Computed values

We ran PET-MAD-S 1.6 (machine-learned potential) on AgAu3Cu2Sn2 (Pm) (remark: without LO-TO splitting) and found that its maximum zone-center phonon frequency (no LO-TO splitting) is 199 1/cm.